Q: What does r2SCAN-D4//ωB97X-D3(BJ) give for the ReBr + O channel of gas-phase ReOBr dissociation (remark: not checked against measurements; includes a large, rough spin-orbit shift; a ground state's spin is unsure)?
A: The bond dissociation energy D_0 is 6.99 eV.

Q: What does B2GP-PLYP-D3(BJ)//ωB97X-D3(BJ) give for the gas-phase dissociation SnHEt2 → SnHEt + C2H5 (remark: not checked against measurements)?
A: The bond dissociation energy D_0 is 1.49 eV.

Q: What does B2GP-PLYP-D3(BJ)//ωB97X-D3(BJ) give for the gas-phase dissociation RuCpH(CO) → RuCp(CO) + H (remark: not checked against measurements)?
A: The bond dissociation energy D_0 is 3.02 eV.

Task: estimate the PBE0-D3(BJ)//ωB97X-D3(BJ) result for the BCl$_{2}$ + Cl channel of gas-phase BCl$_{3}$ dissociation (remark: not checked against measurements).
Answer: bond dissociation energy D_0 5.01 eV

Q: What does r2SCAN-D4//ωB97X-D3(BJ) give for the WOCl$_{3}$(OH$_{2}$) + Cl channel of gas-phase WOCl$_{4}$(OH$_{2}$) dissociation (remark: not checked against measurements)?
A: The bond dissociation energy D_0 is 2.85 eV.

Task: estimate the ωB97M-V//ωB97X-D3(BJ) result for the gas-phase dissociation SiH3CH2SiH2Me → SiH3CH2SiHCH3 + H (parent molecule: 1,3-disilabutane) (remark: not checked against measurements).
Answer: bond dissociation energy D_0 3.97 eV

Q: What does CCSD(T)//ωB97X-D3(BJ) give for the RuOF + F channel of gas-phase RuOF$_{2}$ dissociation (remark: not checked against measurements; some of this molecule's thresholds have a large triples correction; a ground state's spin is unsure)?
A: The bond dissociation energy D_0 is 4.20 eV.

Task: estimate the B2GP-PLYP-D3(BJ)//ωB97X-D3(BJ) result for the NO$_{2}$ + O channel of gas-phase NO$_{3}$ dissociation (parent molecule: the neutral radical of the nitrato ligand) (remark: not checked against measurements).
Answer: bond dissociation energy D_0 1.88 eV